The band of the rock of CH3 bonded to Si (mixed with the antisymmetric Si-C stretch of CH3 bonded to Si; the 3rd highest in wavenumber of 3 such; 2 modes per cell) at the reacting site before the step O-SiMe3* + AlMe2(OiPr) → O-AlMe(OiPr)* + SiMe4 (earlier: SiMe3(NMe2) binds at O-H and loses NMe2 as HNMe2) on α-cristobalite SiO2(101) with 4.9 single silanols per nm² (1.6 nm² cell) was studied in DFT-PBEsol (remark: not checked against measurements; rough, from few k-points), where its IR intensity per cell summed over both in-plane directions equals 35 km/mol.
Within r²SCAN+rVV10, the band of the symmetric Ru-F stretch of F bonded to three Ru (one mode per cell) at the reacting site before the step WF5* → WF4* + F* (earlier: WF6 dissociates at its bond to F) on bare ruthenium (0001) substrate (simulation cell of 1.0 nm²) (remark: not checked against measurements) is found to have an IR band intensity per simulation cell (electric field along the surface normal) of 6.1 km/mol.
Within rev-vdW-DF2, the band of the rock of CH3 bonded to N (mixed with the antisymmetric deformation of CH3 bonded to N; the highest in wavenumber of 3 such; one mode per cell) at the reacting site after the step N-Hf(NH2)(NMe2)2* + NH3 → N-Hf(NH2)2(NMe2)* + HNMe2 (earlier: Hf(NMe2)4 binds at N-H and loses NMe2 as HNMe2, then NH3 replaces the grafted group's NMe2 with NH2, releasing HNMe2) on β-Si3N4(0001) with surface densities of 6.0 nm⁻² for NH2 and 6.0 nm⁻² for NH (simulation cell of 1.5 nm²) (remark: not checked against measurements; the product may have lower forms) is found to have an IR band intensity per simulation cell (electric field along the surface normal) of 5.9 km/mol.
Within r²SCAN+rVV10, the band of the antisymmetric N-H stretch of NH2 bonded to Hf (2 modes per cell) at the reacting site before the step N-H* + N-Hf(NH2)3* → (N)2Hf(NH2)2* + NH3 (earlier: HfCl4 binds at N-H and loses Cl as HCl, then NH3 replaces the grafted group's Cl with NH2, releasing HCl (three times)) on AlN(10-10) slab with a single H adsorbed on every top-layer N and a single NH2 on every top-layer Al (simulation cell of 0.9 nm²) (remark: not checked against measurements) is found to have an IR band intensity per simulation cell (electric field along the surface normal) of 1.9 km/mol.
Within DFT-PBEsol, the band of the antisymmetric deformation of GeH3 bonded to Ge (mixed with the antisymmetric deformation of GeH3 bonded to Si; 2 modes per cell) at the reacting site after the step Ge2H6(g) → GeH3* + GeH3* (at two bonded surface atoms (bare Si and bare Ge)) on Si(110) with adsorbed H covering the rest of the surface (simulation cell of 1.3 nm²) (remark: not checked against measurements; the product may have lower forms) is found to have an IR band intensity per simulation cell (electric field along the surface normal) of 0.2 km/mol.
Within DFT-PBEsol, the band of the bend of OH bonded to Ga and In (the higher in wavenumber of 2 such; one mode per cell) at the reacting site before the step O-H* + HfCl4 → O-HfCl3* + HCl on amorphous InGaZnO4 with 6.9 OH per nm² (1.2 nm² cell) (remark: not checked against measurements; one small patch, and a learned potential made the glass) is found to have an IR band intensity per simulation cell (electric field along the surface normal) of 5.5 km/mol.